We ran r2SCAN+rVV10 on barium bismuth oxide (BaBi₂O₄) (space group No. 12) and found that its maximum directional lattice thermal conductivity at 300 K from the Boltzmann transport equation with r2SCAN is 5.04 W m-1 K-1.
We ran linear response in r2SCAN on HfZr7 (space group Immm) and found that its λ_e-ph is 1.01.
When BaLa₄Cu₄FeO₁₃ (space group No. 83) is calculated with r2SCAN, the phonon mean free path at 50% cumulative lattice thermal conductivity at 300 K (BTE, r2SCAN) is 12.9 nm and the relative weight of four-phonon processes in the scattering of heat-conducting phonons at 300 K (r2SCAN Boltzmann transport) is 6.4 %.
We ran r2SCAN+U, with HSE06's ε∞ on CsCr(SO₄)₂ (space group No. 12) and found that its highest zone-centre phonon wavenumber with the longitudinal-optical (LO) correction is 1278 cm^-1.
When a (10-1)-oriented surface of InSn₄Bi intermetallic (space group No. 12) is calculated with r2SCAN (remark: perhaps lowered by a distortion), the surface energy per unit area is 0.2 J/m2.
We ran r2SCAN on a copper(II) tantalate(100) slab (space group No. 136) and found that its surface energy per unit area is 1.1 J/m2.
We ran r2SCAN on the (230) surface of HgZn3Se4 (space group Pmn21) and found that its surface energy per unit area is 0.3 J/m2.
When sodium lead sulfide (Na₂Pb₃S₄) (space group No. 12) is calculated with r2SCAN+rVV10, the ρ is 5.41 g/cm³, the energy relative to competing phases is 40 meV atom⁻¹ and the cohesive energy E_c is 3.48 eV atom⁻¹.
When Mn₄GaAl₅ intermetallic (space group No. 123) is calculated with r2SCAN, the ρ is 4.96 g/cm³, the energy relative to competing phases is 43 meV atom⁻¹, the cohesive energy E_c is 3.61 eV atom⁻¹ and the D(E_F) is 0.33 per eV per atom.
We ran r2SCAN+rVV10 on a (10-12)-oriented surface of vanadium gallium carbide (V₅GaC₂) (space group No. 194) and found that its workfunction is 4.3 eV.
When a Ba₅GeBr₄(001) slab (space group No. 87) is calculated with r2SCAN, the workfunction is 1.7 eV.
We ran HSE06 on chalcopyrite MgSnP₂ (temperature: 300) and found that its BTE-predicted c-direction phonon thermal conductivity κ_ph at 300 K in HSE06 is 22.43 W m-1 K-1.